Simulation summary

tetragonal HfO<sub>6</sub>Pb<sub>2</sub>Ti (No. 99), Hf<sub>i</sub><sup>0</sup>, 30-atom supercell, elemental reference states / PBE (remark: doubtful) / defect formation enthalpy ΔH<sub>f</sub> 3.00 eV
trigonal Ge<sub>2</sub>Si (No. 156), O<sub>i</sub><sup>0</sup>, 36-atom host supercell, Si-rich regime / MACE-MPA-0 (machine-learned potential) (remark: doubtful) / defect formation enthalpy ΔH<sub>f</sub> -2.15 eV
trigonal NbS<sub>3</sub>SeTa (No. 156), C<sub>i</sub><sup>0</sup>, 24-atom supercell, elemental reference states / rev-vdW-DF2 / defect formation enthalpy ΔH<sub>f</sub> 3.08 eV
tetragonal SSeZn<sub>2</sub> (No. 115), Zn<sub>Se</sub><sup>0</sup>, 32-atom supercell, elemental reference states / MACE-MPA-0 (machine-learned potential) / defect formation enthalpy ΔH<sub>f</sub> 3.51 eV
rhombohedral GeLi<sub>2</sub>O<sub>6</sub>Te (No. 146), V<sub>Ge</sub><sup>0</sup>, 40-atom supercell, elemental reference states / PET-OMat-S+D3(BJ) (machine-learned potential) / defect formation enthalpy ΔH<sub>f</sub> 11.01 eV
rhombohedral AsGa<sub>2</sub>Sb (No. 160), H<sub>i</sub><sup>0</sup>, 32-atom supercell, elemental reference states / PBEsol / defect formation enthalpy ΔH<sub>f</sub> 1.29 eV
hexagonal Cl<sub>3</sub>Zr (No. 193), V<sub>Zr</sub><sup>0</sup>, 24-atom host supercell, Cl-rich regime / PBE+D3(BJ) / defect formation enthalpy ΔH<sub>f</sub> -6.31 eV
tetragonal Fe<sub>6</sub>MnPt (No. 123), V<sub>Pt</sub><sup>0</sup>, 32-atom supercell, elemental reference states / SevenNet-l3i5 (machine-learned potential) (remark: doubtful: it relaxed to a cell whose proportions differ from the given one's by over 8%) / defect formation enthalpy ΔH<sub>f</sub> 2.87 eV
orthorhombic CoNi<sub>3</sub>Si<sub>8</sub> (No. 47), Co<sub>i</sub><sup>0</sup>, 24-atom supercell, elemental reference states / PBEsol / defect formation enthalpy ΔH<sub>f</sub> -0.09 eV
C15 Al<sub>2</sub>Y, O<sub>i</sub><sup>0</sup>, 48-atom host supercell, Y-rich regime / MACE-MPA-0 (machine-learned potential) / defect formation enthalpy ΔH<sub>f</sub> -4.22 eV
MgZnO2 (P-4m2), neutral Zn vacancy, 32-atom cell, from the pure elements / optB88-vdW (remark: doubtful: it includes the strain energy of another functional's geometry) / defect formation enthalpy ΔH<sub>f</sub> 6.67 eV
tetragonal Ba<sub>2</sub>CuO<sub>2</sub>Te (No. 123), V<sub>Te</sub><sup>0</sup>, 24-atom supercell, elemental reference states / MACE-MPA-0 (machine-learned potential) / defect formation enthalpy ΔH<sub>f</sub> 1.64 eV
Ge4Si (C2/m), neutral Ge vacancy (site 2 of 4), 30-atom cell, Si-rich / MACE-MPA-0 (machine-learned potential) / defect formation enthalpy ΔH<sub>f</sub> 1.89 eV
trigonal LaO<sub>3</sub>Y (No. 156), V<sub>La</sub><sup>0</sup>, +2% biaxial (0001) strain, 30-atom supercell, elemental reference states / PBEsol / defect formation enthalpy ΔH<sub>f</sub> 12.62 eV
monoclinic GeN<sub>8</sub>Si<sub>5</sub> (No. 6), Ge<sub>Si</sub><sup>0</sup> (site 5 of 5), 28-atom supercell, elemental reference states / r²SCAN (remark: doubtful: it includes the strain energy of another functional's geometry) / defect formation enthalpy ΔH<sub>f</sub> 2.79 eV
indium gallium aluminum oxide (In2GaAlO6) (Cm, #8), neutral Al-on-In antisite (4-fold site), 30-atom cell, from the pure elements / PET-MAD-S 1.6 (machine-learned potential) / defect formation enthalpy ΔH<sub>f</sub> -4.50 eV
orthorhombic Si<sub>4</sub>TaTi (No. 38), V<sub>Ti</sub><sup>0</sup>, 30-atom supercell, elemental reference states / PBE (remark: doubtful: it includes the strain energy of another functional's geometry) / defect formation enthalpy ΔH<sub>f</sub> 1.63 eV
monoclinic Al<sub>6</sub>MoTi (No. 12), Mo<sub>Al</sub><sup>0</sup> (next to 8 Al, 1 Mo and 3 Ti), 24-atom supercell, elemental reference states / PET-MAD-S 1.6 (machine-learned potential) / defect formation enthalpy ΔH<sub>f</sub> 1.03 eV
orthorhombic Ge<sub>2</sub>Si<sub>4</sub>W<sub>3</sub> (No. 42), Ge<sub>W</sub><sup>0</sup> (next to 2 Ge and 8 Si), 27-atom supercell, elemental reference states / PBE / defect formation enthalpy ΔH<sub>f</sub> 4.33 eV
tetragonal CGe<sub>3</sub>Si<sub>4</sub> (No. 111), Ge<sub>Si</sub><sup>0</sup>, -3% biaxial (001) strain, 32-atom supercell, elemental reference states / PBE (remark: doubtful: it includes the strain energy of another functional's geometry) / defect formation enthalpy ΔH<sub>f</sub> 0.32 eV
HfWO5 (Pm), neutral H interstitial, under -1% of biaxial strain in the (001) plane (on the ordered crystal's own axes), 28-atom cell, from the pure elements / PBEsol / defect formation enthalpy ΔH<sub>f</sub> -1.50 eV
cubic IrSi (No. 198), V<sub>Si</sub><sup>0</sup>, 32-atom host supercell, Ir-rich regime / PW91 (remark: doubtful: it includes the strain energy of another functional's geometry) / defect formation enthalpy ΔH<sub>f</sub> 0.86 eV
Sb4SeTe5 (P-1), neutral Te vacancy (site 1 of 3), 30-atom cell, from the pure elements / PBE+D3(BJ) / defect formation enthalpy ΔH<sub>f</sub> 1.46 eV
tetragonal HfO<sub>4</sub>Zr (No. 115), V<sub>Hf</sub><sup>0</sup>, 24-atom supercell, elemental reference states / PBE (remark: doubtful: it includes the strain energy of another functional's geometry) / defect formation enthalpy ΔH<sub>f</sub> 15.99 eV